low quartz (SiO2), boron dopant on a silicon site neighboring a boron dopant on a silicon site, charge -1, spin 1/2, about C1 symmetry, nucleus: O with 2 B at 1.59 to 1.61 Å, with the most spin; PBEsol on HSE06 geometries; ¹⁷O A_iso -34.7 MHz; ¹⁷O anisotropic HFCC A_aniso (A∥ = A_iso + 2A_aniso) -111 MHz; CQ(¹⁷O) -9.85 MHz; atomic spin population (Voronoi partitioning) 0.727 electrons
ordered Hf0.5Zr0.5O2 (space group No. 7), germanium dopant on a hafnium site, polar orthorhombic phase, Hf and Zr in alternate (001) planes, charge +1, spin 1/2, about C1 symmetry, nucleus: O with 2 Hf at 2.05 to 2.13 Å and 1 Zr at 2.17 Å, 4.99 Å from the atom with the most spin; DD-PBE0 on HSE06 geometries; ¹⁷O A_iso -2.94 MHz; ¹⁷O anisotropic HFCC A_aniso (A∥ = A_iso + 2A_aniso) -3.32 MHz; CQ(¹⁷O) 1.07 MHz; atomic spin population (Voronoi partitioning) 0.019 electrons
HfO2 (space group No. 29), carbon dopant on an oxygen site, charge +1, spin 1/2, on the O site with 4 Hf at a mean 2.18 Å, about C1 symmetry, nucleus: O with 3 Hf at 2.04 to 2.22 Å, 2.56 Å from the atom with the most spin; PBEsol on HSE06 geometries (remark: the electron may be partly the host's own); ¹⁷O A_iso -16.9 MHz; ¹⁷O anisotropic HFCC A_aniso (A∥ = A_iso + 2A_aniso) -6.90 MHz; CQ(¹⁷O) 1.66 MHz; atomic spin population (Voronoi partitioning) 0.048 electrons
sapphire (Al2O3), iron dopant on an aluminum site, charge 0, spin 5/2, about C3 symmetry, nucleus: O with 3 Al at 1.85 to 1.97 Å and 1 Fe at 2.07 Å, 2.07 Å from the atom with the most spin, mean of 3 alike; DD-PBE0 on HSE06 geometries; ¹⁷O A_iso -9.98 MHz; ¹⁷O anisotropic HFCC A_aniso (A∥ = A_iso + 2A_aniso) -3.09 MHz; CQ(¹⁷O) 2.40 MHz; atomic spin population (Voronoi partitioning) 0.083 electrons
β-Ga2O3 (space group C2/m), interstitial N, charge +1, spin 1, about Cs symmetry, nucleus: O with 1 N at 1.22 Å and 1 Ga at 2.01 Å, 1.22 Å from the atom with the most spin; r2SCAN on HSE06 geometries (remark: in a test radical the isotropic part was over 25% off the all-electron value); ¹⁷O A_iso -45.9 MHz; ¹⁷O anisotropic HFCC A_aniso (A∥ = A_iso + 2A_aniso) 29.2 MHz
InGaZnO4 (space group No. 10), aluminum dopant on a gallium site neighboring a zinc antisite on the gallium site, Ga and Zn ordered in rows, charge 0, spin 1/2, about Cs symmetry, nucleus: O with 1 Al at 1.84 Å and 2 Zn at 2.09 to 2.10 Å, with the most spin; PBEsol on HSE06 geometries; ¹⁷O A_iso -20.5 MHz; ¹⁷O anisotropic HFCC A_aniso (A∥ = A_iso + 2A_aniso) -64.3 MHz; CQ(¹⁷O) -4.84 MHz; atomic spin population (Voronoi partitioning) 0.425 electrons
wurtzite ZnO, arsenic dopant on an oxygen site, charge 0, spin 1/2, about Cs symmetry, nucleus: O with 4 Zn at 1.96 to 1.98 Å, 3.32 Å from the atom with the most spin, mean of 2 alike; r2SCAN on HSE06 geometries (remark: in a test radical the isotropic part was over 25% off the all-electron value); ¹⁷O A_iso -13.1 MHz; ¹⁷O anisotropic HFCC A_aniso (A∥ = A_iso + 2A_aniso) -5.23 MHz
B1 MgO, hydrogen at an interstitial site neighboring hydrogen at an interstitial site, charge -1, spin 1/2, about D2h symmetry, nucleus: O with 4 Mg at 1.90 to 2.04 Å and 2 H at 2.02 Å, 2.02 Å from the atom with the most spin, mean of 2 alike; PBEsol on HSE06 geometries (remark: this charge is never the stable one); ¹⁷O A_iso 5.60 MHz; ¹⁷O anisotropic HFCC A_aniso (A∥ = A_iso + 2A_aniso) -6.42 MHz; CQ(¹⁷O) 2.96 MHz; atomic spin population (Voronoi partitioning) 0.036 electrons
HfSiO4 (space group I41/amd), interstitial H, charge 0, spin 1/2, about C2 symmetry, nucleus: O with 1 Si at 1.64 Å and 2 Hf at 2.14 to 2.21 Å, 2.04 Å from the atom with the most spin, mean of 2 alike; DFT-HSE06 (remark: this charge is never the stable one); ¹⁷O A_iso -41.7 MHz; ¹⁷O anisotropic HFCC A_aniso (A∥ = A_iso + 2A_aniso) -10.8 MHz; atomic spin population (Voronoi partitioning) 0.061 electrons; spin-up minus spin-down s occupation in the atom's PAW sphere 0.005 electrons; PAW-sphere p spin population of the atom 0.049 electrons
hexagonal BN, oxygen dopant on a nitrogen site, at the measured lattice, charge 0, spin 1/2, about Cs symmetry, nucleus: O with 3 B at 1.44 to 1.61 Å, part of the defect, 1.61 Å from the atom with the most spin; r2SCAN on HSE06 geometries (remark: in a test radical the isotropic part was over 25% off the all-electron value); ¹⁷O A_iso -86.5 MHz; ¹⁷O anisotropic HFCC A_aniso (A∥ = A_iso + 2A_aniso) -5.55 MHz
monoclinic ZrO2 (space group No. 14), copper dopant on a zirconium site, charge 0, spin 1/2, about C1 symmetry, nucleus: O with 1 Cu at 1.86 Å and 2 Zr at 2.14 to 2.20 Å, 2.77 Å from the atom with the most spin; PBEsol on HSE06 geometries; ¹⁷O A_iso -5.56 MHz; ¹⁷O anisotropic HFCC A_aniso (A∥ = A_iso + 2A_aniso) -6.71 MHz; CQ(¹⁷O) -6.67 MHz; atomic spin population (Voronoi partitioning) 0.043 electrons
bixbyite In2O3 (space group Ia-3), Ti on In's site next to a vacancy of In, charge -1, spin 1/2, on the In site with 6 O at a mean 2.18 Å and the In site with 6 O at a mean 2.19 Å, about C1 symmetry, nucleus: O with 3 In at 2.20 to 2.27 Å, with the most spin; DFT-HSE06 (remark: this charge is never the stable one); ¹⁷O A_iso -49.1 MHz; ¹⁷O anisotropic HFCC A_aniso (A∥ = A_iso + 2A_aniso) -126 MHz; CQ(¹⁷O) -14.1 MHz; EFG asymmetry parameter η 0.11; atomic spin population (Voronoi partitioning) 0.864 electrons; spin-up minus spin-down s occupation in the atom's PAW sphere 0.013 electrons
ZrSiO4 (space group I41/amd), vacancy of Si, charge -3, spin 1/2, about Cs symmetry, nucleus: O with 1 Si at 1.62 Å and 2 Zr at 2.27 to 2.28 Å, 2.23 Å from the atom with the most spin; r2SCAN on HSE06 geometries (remark: this charge is never the stable one; in a test radical the isotropic part was over 25% off the all-electron value); ¹⁷O A_iso -79.1 MHz; ¹⁷O anisotropic HFCC A_aniso (A∥ = A_iso + 2A_aniso) -14.3 MHz
3C-SiC (space group No. 216), oxygen dopant on a carbon site neighboring a silicon-site vacancy, 3C polytype, charge 0, spin 1, about C3v symmetry, nucleus: O with 3 Si at 1.83 Å, part of the defect, 3.46 Å from the atom with the most spin; r2SCAN on HSE06 geometries (remark: in a test radical the isotropic part was over 25% off the all-electron value); ¹⁷O A_iso 4.28 MHz; ¹⁷O anisotropic HFCC A_aniso (A∥ = A_iso + 2A_aniso) 0.06 MHz
rutile TiO2 (space group No. 136), iron dopant on a titanium site, charge +2, spin 2, about Cs symmetry, nucleus: O with 1 Fe at 1.85 Å and 2 Ti at 1.97 to 1.99 Å, 1.85 Å from the atom with the most spin; DD-PBE0 on HSE06 geometries; ¹⁷O A_iso 0.61 MHz; ¹⁷O anisotropic HFCC A_aniso (A∥ = A_iso + 2A_aniso) 2.76 MHz; CQ(¹⁷O) -5.95 MHz; atomic spin population (Voronoi partitioning) 0.004 electrons
rutile SnO2 (space group No. 136), iron dopant on a tin site, charge 0, spin 2, about D2h symmetry, nucleus: O with 3 Sn at 2.05 to 2.07 Å, 3.79 Å from the atom with the most spin, mean of 4 alike; DD-PBE0 on HSE06 geometries; ¹⁷O A_iso -0.80 MHz; ¹⁷O anisotropic HFCC A_aniso (A∥ = A_iso + 2A_aniso) -0.30 MHz; CQ(¹⁷O) 6.54 MHz; atomic spin population (Voronoi partitioning) 0.005 electrons
Si2N2O (space group Cmc21), Al on Si's site next to a vacancy of O, charge 0, spin 1/2, about C1 symmetry, nucleus: O with 2 Si at 1.62 to 1.63 Å, 3.72 Å from the atom with the most spin, mean of 2 alike; DD-PBE0 on HSE06 geometries (remark: this charge is never the stable one); ¹⁷O A_iso -3.90 MHz; ¹⁷O anisotropic HFCC A_aniso (A∥ = A_iso + 2A_aniso) -0.45 MHz; CQ(¹⁷O) -5.45 MHz; atomic spin population (Voronoi partitioning) 0.003 electrons